{"formula": "Ge(100)-(2×1):H with H–Ge–Ge–H dimers", "case": "C atom (in C4H10AlO; bonded to 3 H and C; one of 2 alike) of the adsorbed product of the step Ge-H* + AlMe2(OiPr) → Ge-AlMe(OiPr)* + CH4, adsorption density 0.78 nm⁻²", "xc": "r2SCAN on r2SCAN+rVV10 geometries", "remark": "the product may have lower forms", "Bader atomic charge q(C) in the electronic ground state [e]": -0.04, "QTAIM charge of C in the presence of the core hole, including the hole's charge [e]": -1.12, "change in adsorbate Bader electron population from the ground state to the core-hole state (overestimates electron transfer)": 0.12}
{"formula": "HfO2(-111) (monoclinic, fluorinated, F coverage 18.3 nm⁻²)", "case": "C atom (bonded to 3 H and C; C-C 1.53 Å; one of 3 alike) of intact adsorbed Hf(NEtMe)4, adsorption density 0.76 nm⁻²", "xc": "r2SCAN on r2SCAN+rVV10 geometries", "remark": "the surface is metastable, as it has a lower form; a bond of the surface opens", "Bader atomic charge q(C) in the electronic ground state [e]": 0.06, "QTAIM charge of C in the presence of the core hole, including the hole's charge [e]": -1.09, "change in adsorbate Bader electron population from the ground state to the core-hole state (overestimates electron transfer)": 0.07, "CLS_max − CLS_min for C 1s over like atoms (initial state) [eV]": 0.36}
{"formula": "bare RuAl(110)", "case": "C atom (bonded to H and 2 C, and to Ru of the surface; one of 4 alike) of intact adsorbed MgCp2, coverage 1.00 per nm²", "xc": "r2SCAN on r2SCAN+rVV10 geometries", "remark": "partly dissociated, with a bond stretched by over 18%; at best metastable, as a reacted form is lower", "Bader atomic charge q(C) in the electronic ground state [e]": -0.14, "QTAIM charge of C in the presence of the core hole, including the hole's charge [e]": -1.24, "change in adsorbate Bader electron population from the ground state to the core-hole state (overestimates electron transfer)": 0.65}
{"formula": "hydroxyl-terminated alpha-Al2O3(1-102) with 4.1 terminal and 4.1 bridging OH groups per square nanometer", "case": "C atom (bonded to 3 H and C; 3.3 Å above the adsorbate-free surface's top heavy atom) of intact adsorbed acetylacetone (enol), adsorption density 0.82 nm⁻²", "xc": "r2SCAN on r2SCAN+rVV10 geometries", "remark": "at best metastable, as a reacted form is lower", "Bader atomic charge q(C) in the electronic ground state [e]": 0.02, "QTAIM charge of C in the presence of the core hole, including the hole's charge [e]": -1.10, "change in adsorbate Bader electron population from the ground state to the core-hole state (overestimates electron transfer)": 0.09}
{"formula": "Mo(110) (clean surface)", "case": "C atom (bonded to 3 H and C; one of 4 alike) of intact adsorbed Hf(NEtMe)4, adsorption density 0.65 nm⁻²", "xc": "r2SCAN on r2SCAN+rVV10 geometries", "remark": "a charge-transfer final state, so the main line may lie higher", "QTAIM charge of C in the presence of the core hole, including the hole's charge [e]": -1.11, "change in adsorbate Bader electron population from the ground state to the core-hole state (overestimates electron transfer)": 0.53}
{"formula": "beta-Si3N4 (0001) (clean surface)", "case": "C atom (bonded to 3 H and C; 2.0 Å above the adsorbate-free surface's top heavy atom; one of 2 alike) of intact adsorbed AlEt3, adsorption density 0.67 nm⁻²", "xc": "r2SCAN on r2SCAN+rVV10 geometries", "remark": "the surface is metastable, as it has a lower form; at best metastable, as a reacted form is lower", "Bader atomic charge q(C) in the electronic ground state [e]": -0.03, "QTAIM charge of C in the presence of the core hole, including the hole's charge [e]": -1.08, "change in adsorbate Bader electron population from the ground state to the core-hole state (overestimates electron transfer)": 0.19, "CLS_max − CLS_min for C 1s over like atoms (initial state) [eV]": 0.39}
{"formula": "surface-hydroxylated bixbyite-structured Y2O3(111) bearing 3.1 bridge-bonded OH per nm²", "case": "C atom (in C2H3O2; bonded to 2 O and C) of reacted acetic acid (split into C2H3O2 (on Y) and H (on O)), adsorption density 0.52 nm⁻²", "xc": "r2SCAN on r2SCAN+rVV10 geometries", "remark": "other products may be lower", "Bader atomic charge q(C) in the electronic ground state [e]": 1.67}
{"formula": "W(110) (clean surface)", "case": "C atom (bonded to 2 H and 2 C, and to W of the surface) of intact adsorbed butanal, adsorption density 0.88 nm⁻²", "xc": "r2SCAN on r2SCAN+rVV10 geometries", "Bader atomic charge q(C) in the electronic ground state [e]": 0.00, "QTAIM charge of C in the presence of the core hole, including the hole's charge [e]": -1.08, "change in adsorbate Bader electron population from the ground state to the core-hole state (overestimates electron transfer)": 0.54}
{"formula": "pristine monoclinic ZrO2(001)", "case": "C atom (in C2H5O; bonded to 2 H, O and C) of reacted EtOH (split into C2H5O (on Zr) and H (on O)), adsorption density 0.93 nm⁻²", "xc": "r2SCAN on r2SCAN+rVV10 geometries", "remark": "the surface is metastable, as it has a lower form; other products may be lower", "Bader atomic charge q(C) in the electronic ground state [e]": 0.53, "QTAIM charge of C in the presence of the core hole, including the hole's charge [e]": -0.55, "change in adsorbate Bader electron population from the ground state to the core-hole state (overestimates electron transfer)": 0.18}
{"formula": "Ru(0001) with 1 ML of H in fcc sites", "case": "C atom (in a molecule with no bond to the surface; bonded to 3 H and O; 3.7 Å above the adsorbate-free surface's top heavy atom; one of 3 alike) of intact adsorbed Hf(OMe)4, adsorption density 0.99 nm⁻²", "xc": "r2SCAN on r2SCAN+rVV10 geometries", "Bader atomic charge q(C) in the electronic ground state [e]": 0.59}
{"formula": "Co(0001) (clean surface)", "case": "C atom (bonded to 3 H and N; one of 6 alike) of intact adsorbed SiH(NMe2)3, adsorption density 1.19 nm⁻²", "xc": "r2SCAN on r2SCAN+rVV10 geometries", "remark": "at best metastable, as a reacted form is lower", "Bader atomic charge q(C) in the electronic ground state [e]": 0.40, "CLS_max − CLS_min for C 1s over like atoms (initial state) [eV]": 0.10}
{"formula": "AlN(10-10) with one NH2 adsorbed at each top-layer Al site and one H at each top-layer N site", "case": "C atom (in C4H13N2Si; bonded to 3 H and N; one of 4 alike) of the adsorbed product of the step N-H* + SiH(NMe2)3 → N-SiH(NMe2)2* + HNMe2, adsorption density 1.08 nm⁻²", "xc": "r2SCAN on r2SCAN+rVV10 geometries", "remark": "the product may have lower forms", "Bader atomic charge q(C) in the electronic ground state [e]": 0.41, "QTAIM charge of C in the presence of the core hole, including the hole's charge [e]": -0.75, "change in adsorbate Bader electron population from the ground state to the core-hole state (overestimates electron transfer)": 0.09, "CLS_max − CLS_min for C 1s over like atoms (initial state) [eV]": 0.17}